Computed values

With GFN1-xTB (tight binding), we obtain for PtMoS4 (space group C2/m) (remark: doubtful: it relaxed to a cell whose proportions differ from the given one's by over 8%) a density of states within about 0.2 eV of the Fermi energy of 0.652 states/eV per atom.

Calculations on Hf3SSe2Te3 (space group P3m1) (+0.8% biaxial strain in the (0001) plane) with r²SCAN+rVV10 yield a density of states within about 0.2 eV of the Fermi energy of 0.162 states/eV per atom, a strain energy of 0.955 meV/atom and an average in-plane stress (tensile positive) of 0.883 GPa.

With OFR2, we obtain for GaCu2Ag (space group P4/mmm) a density of states within about 0.2 eV of the Fermi energy of 0.281 states/eV per atom and a mean Fermi velocity ⟨v_F⟩ of 10.52 10⁵ m/s.

With r²SCAN+SOC, we obtain for V2NbIr3 (space group P4/mmm) a density of states within about 0.2 eV of the Fermi energy of 0.989 states/eV per atom.

With LDA, we obtain for Pt3Sn (space group Fm-3m) a density of states within about 0.2 eV of the Fermi energy of 0.472 states/eV per atom and a mean Fermi velocity ⟨v_F⟩ of 7.473 10⁵ m/s.

Calculations on HfPd2Se6 (space group C2/m) (-2% biaxial strain in the (010) plane) with rVV10 yield a density of states within about 0.2 eV of the Fermi energy of 0.266 states/eV per atom, a strain energy of 4.437 meV/atom and an average in-plane stress (tensile positive) of -1.501 GPa.

With optB88-vdW, we obtain for Nb4B2PtSe (space group P-6m2) a density of states within about 0.2 eV of the Fermi energy of 0.479 states/eV per atom.

Calculations on W2Si3Ge (space group Amm2) with PBEsol yield a density of states within about 0.2 eV of the Fermi energy of 0.115 states/eV per atom.

With r2SCAN, we obtain for PtNi3Se6 (space group R3) a density of states within about 0.2 eV of the Fermi energy of 0.536 states/eV per atom.

With WC, we obtain for VHf2TaSi4 (space group Pmmm) (at 12 GPa) a density of states within about 0.2 eV of the Fermi energy of 0.459 states/eV per atom.

Calculations on Hf4N3 (space group R-3m) (-3% biaxial strain in the (0001) plane) with r2SCAN yield a density of states within about 0.2 eV of the Fermi energy of 0.372 states/eV per atom, a strain energy of 40.64 meV/atom and an average in-plane stress (tensile positive) of -16.81 GPa.

With r2SCAN, we obtain for PdAu (space group Pm-3m) a density of states within about 0.2 eV of the Fermi energy of 0.713 states/eV per atom and a mean Fermi velocity ⟨v_F⟩ of 4.605 10⁵ m/s.

With r2SCAN, we obtain for MnCo4Pd4 (space group I4/mmm) (on the lattice of MnCo4Ni4) a density of states within about 0.2 eV of the Fermi energy of 0.658 states/eV per atom, a spin polarization near E_F of -50.15 %, a Voigt–Reuss–Hill shear modulus of 128.5 GPa, a Hill Young's modulus E_H of 349.6 GPa, an elastic modulus C11 of 671.4 GPa and an elastic modulus C12 of 225.8 GPa.

Calculations on BaCuTe2 (space group P4/nmm) (+1% biaxial strain in the (001) plane) with v2-sregTM yield a density of states within about 0.2 eV of the Fermi energy of 0.263 states/eV per atom.

Calculations on YRuPO (space group P4/nmm) (+1% biaxial strain in the (001) plane) with r²SCAN+SOC yield a density of states within about 0.2 eV of the Fermi energy of 0.280 states/eV per atom.

Calculations on Sc2Mn4SiGeC2 (space group Amm2) (+2.25% shear strain between [100] and [001]) with LDA yield a density of states within about 0.2 eV of the Fermi energy of 0.555 states/eV per atom, a spin polarization near E_F of 0.92 % and a max. atomic spin moment m_s of 1.678 μ_B.

With LDA, we obtain for WSbBi (space group I4/mmm) a density of states within about 0.2 eV of the Fermi energy of 0.460 states/eV per atom.

Calculations on L11 PtCu (space group R-3m) (+1.6% biaxial strain in the (10-10) plane, other dimensions held) with r2SCAN yield a density of states within about 0.2 eV of the Fermi energy of 0.401 states/eV per atom, a mean Fermi velocity ⟨v_F⟩ of 7.865 10⁵ m/s and an average in-plane stress (tensile positive) of 7.139 GPa.

With MS-B86bl, we obtain for Lu3SiN (space group Cmcm) a density of states within about 0.2 eV of the Fermi energy of 0.728 states/eV per atom.

With HSE06, we obtain for FeCo4Pt (space group P6/mmm) (+4.5% shear strain between [0001] and [11-20]) a density of states within about 0.2 eV of the Fermi energy of 0.311 states/eV per atom, a spin polarization near E_F of -30.09 % and a max. atomic spin moment m_s of 3.334 μ_B.

Calculations on ZrNb3Fe (space group R3m) with WC yield a density of states within about 0.2 eV of the Fermi energy of 0.976 states/eV per atom.

Calculations on Mo2PtCo5 (space group Amm2) with revTPSS yield a density of states within about 0.2 eV of the Fermi energy of 0.786 states/eV per atom, a spin polarization near E_F of 5.37 % and a max. atomic spin moment m_s of 0.765 μ_B.

With optB88-vdW, we obtain for IrRhSi2 (space group P2_1/m) (-1% biaxial strain in the (010) plane) (remark: doubtful: the average over energy may be far from the value at the Fermi level itself, and can even change the other way) a density of states within about 0.2 eV of the Fermi energy of 0.377 states/eV per atom.

Calculations on Na2Sc2SbCl5 (space group I4/mmm) (at 1 GPa) with rev-vdW-DF2 yield a density of states within about 0.2 eV of the Fermi energy of 0.353 states/eV per atom.